Computed values

tetragonal ScAsO4 in I41/a, #88; DFT (r2SCAN); computed lowest direct bandgap 4.46 eV